{"formula": "4H-SiC", "case": "substitutional Ir on the Si site (IrSi), 4H polytype, charge 0, spin 1/2, on the hexagonal site of Si, about Cs symmetry, nucleus: Si with 4 C at 1.88 to 1.90 Å, 3.1 Å from the atom with the most spin, mean of 2 alike", "xc": "r²SCAN on HSE06 geometries", "remark": "the isotropic part lacks core polarization", "Fermi-contact hyperfine coupling a for silicon-29 [MHz]": -11.9, "²⁹Si anisotropic HFCC A_aniso (A∥ = A_iso + 2A_aniso) [MHz]": -0.80}
{"formula": "bixbyite In2O3", "sg": "Ia-3, no. 206", "case": "substitutional Al on the In site (AlIn), charge 0, S6 symmetry, atom: the defect's Al, with 6 O as neighbours", "xc": "r2SCAN", "largest eigenvalue of the on-site force-constant matrix (all other atoms held fixed) [eV/Å²]": 13.6, "middle eigenvalue of the on-site force-constant matrix with all other atoms held fixed [eV/Å²]": 13.3, "self-force constant along the softest principal axis with the rest of the lattice frozen [eV/Å²]": 10.2}
{"formula": "Ru", "sg": "P63/mmc", "case": "randomly placed Mn atoms on Ru sites, 12.0 per 100 lattice sites, begun with parallel moments", "xc": "PBEsol", "remark": "some moments ended antiparallel, which may not be the lowest order", "average local moment magnitude [μ_B]": 0.03, "largest local magnetic moment magnitude [μ_B]": 0.54}
{"formula": "amorphous multicomponent oxide with In, Ga and Zn cations in a mole ratio of 2:1:2", "case": "O atom (bonded to 3 In and 1 Zn; 2.97 Å from the defect) at interstitial H (charge +1; as a hydroxyl; nearest metals Zn at 2.4 Å, Zn at 2.4 Å, In at 2.5 Å, In at 2.6 Å and Ga at 2.7 Å)", "xc": "HSE06 on r²SCAN geometries", "remark": "such values missed their lab check; a learned potential made the glass; the sign means little, as η is near 1", "¹⁷O quadrupolar coupling constant C_Q [MHz]": 1.45}
{"formula": "Sn", "sg": "I41/amd", "case": "white-tin-type structure, in shear on (010) along [001], other stresses relaxed", "xc": "PBEsol", "remark": "the same calculation in r2SCAN missed its lab check; so low a stress is rough, and there may be a later peak; the functionals may not fail in the same way; the crystal gives way abruptly", "τ_ideal (true shear stress, first peak) [GPa]": 1.41}
{"formula": "single Pb adatom on the W(110) surface", "xc": "transition-state theory on PBEsol with r²SCAN+rVV10's prefactor", "remark": "the same calculation in r2SCAN+rVV10 missed its lab check on barriers", "single-path hopping rate in the most favorable direction at 25 °C [s⁻¹]": 3.8e+06, "single-path hopping rate in the most favorable direction at 100 °C [s⁻¹]": 5e+07, "single-path hopping rate in the most favorable direction at 250 °C [s⁻¹]": 9.1e+08, "single-path hopping rate in the most favorable direction at 400 °C [s⁻¹]": 4.6e+09}
{"formula": "an O vacancy with added N near the interface of amorphous HfO2 on amorphous SiO2", "case": "1.5 Å into the amorphous SiO2 from interface 1", "xc": "HSE06", "remark": "one site in one model; this method missed its lab check", "E(+1/-1) − E_V, with E_V of amorphous HfO2 [eV]": 1.84}
{"formula": "MoOCl4 on clean monoclinic HfO2(-111)", "case": "coverage 0.76 per nm², intact", "xc": "RPA@PBEsol//r²SCAN+rVV10", "remark": "not checked against measurements", "electronic adsorption energy ΔE_ads, exothermic negative [eV]": -2.96}
{"formula": "amorphous multicomponent oxide with In, Ga and Zn cations in a mole ratio of 1:1:2", "case": "In atom (bonded to 6 O; to 5 O without the defect; 3.43 Å from the defect) at an O vacancy (charge +2; the missing O was bonded to 4 In; nearest metals In at 2.3 Å, In at 2.4 Å, In at 2.4 Å, Zn at 2.8 Å and In at 3.3 Å)", "xc": "HSE06 on r²SCAN geometries", "remark": "such values missed their lab check, which had only other elements; a learned potential made the glass; includes a lasting rearrangement of the glass; the sign means little, as η is near 1", "quadrupole coupling constant C_Q of ¹¹⁵In [MHz]": 271}
{"formula": "Mo(110) with half a monolayer of O adsorbed at three-fold hollows in a (2×1) pattern", "case": "surface O atom (bonded to 3 Mo, and to Zr of the adsorbate; 0.2 Å above the adsorbate-free surface's top heavy atom; one of 2 alike) beside reacted Zr(NEtMe)4 (split into C9H24N3Zr (on Mo and O) and C3H8N (on Mo)), coverage 0.55 per nm²", "xc": "r²SCAN ΔSCF on r²SCAN+rVV10 geometries", "remark": "its lab check passed, but had no case like this; other products may be lower", "O 1s core-level binding energy relative to E_F (calibrated against one experimental peak) [eV]": 530.46}
{"formula": "wurtzite GaN", "case": "substitutional Si on the N site (SiN), neutral, 1 unpaired electron, 1e20 defects/cm³", "xc": "PBEsol (partly with r²SCAN force constants) + T-matrix and Boltzmann transport", "remark": "the same calculation in r2SCAN missed its lab check; leaves out scattering by the defect's spin or reorientation; the change in the bonds probably reaches beyond the atoms calculated; from a small supercell, whose images affect the defect strongly", "avg. phonon-defect relaxation rate 1/τ_def (f = 1 THz) [ns⁻¹]": 0.85, "avg. phonon-defect relaxation rate 1/τ_def (f = 1.5 THz) [ns⁻¹]": 5.3, "avg. phonon-defect relaxation rate 1/τ_def (f = 2 THz) [ns⁻¹]": 23, "avg. phonon-defect relaxation rate 1/τ_def (f = 3 THz) [ns⁻¹]": 150, "avg. phonon-defect relaxation rate 1/τ_def (f = 4 THz) [ns⁻¹]": 140, "avg. phonon-defect relaxation rate 1/τ_def (f = 6 THz) [ns⁻¹]": 81}
{"formula": "Ga1 P1", "sg": "F-43m, no. 216", "case": "Ni_Ga substitutional defect at a 90° Shockley partial with P core, Burgers vector 1/6⟨112⟩, line along ⟨110⟩, glide plane (111), core structure: glide set, with the double-period reconstruction, one defect per 15.4 Å of line", "xc": "HSE06 on r²SCAN geometries", "remark": "the same calculation in r2SCAN missed its lab check in Si; includes the potential of a charged line, which depends on the cell", "binding energy to the dislocation (positive = attractive) for a mid-gap Fermi level, charge state -2 at the core and -1 in the bulk [eV]": 1.06, "dislocation binding energy of the defect with charge -1, positive if attractive [eV]": 0.77, "dislocation binding energy of the defect with charge -2, positive if attractive [eV]": 1.58}